Simulation summary

Compound & Case & Method & Remark & Interlayer relaxation between cation layers 1 and 2 relative to the bulk (numbered from the surface, averaged over both faces) [%] & Interlayer relaxation between cation layers 2 and 3 relative to the bulk (numbered from the surface, averaged over both faces) [%] & Interlayer relaxation between cation layers 3 and 4 relative to the bulk (numbered from the surface, averaged over both faces) [%] \\
\hline
T-phase (P42/nmc) Hf0.5Zr0.5O2 (001) film with 6 layers of metal ions and vacuum on both sides & hkl relative to a 3.6 Å × 3.6 Å × 5.2 Å cell, alternating Hf and Zr cation planes, each surface covered with 1 HF per 26 Å² cell & r²SCAN+rVV10 & not checked against measurements; the film left that phase as it relaxed, and what it became depends on the search & 1.6 & 1.2 & 1.5 \\
antipolar o-ZrO2 (001) film (Pbca, freestanding, 6 cation layers thick) & hkl relative to a 10.1 Å × 5.3 Å × 5.1 Å cell, unpassivated & r²SCAN+rVV10 & this method missed its lab check & -1.6 & 0.0 & -0.1 \\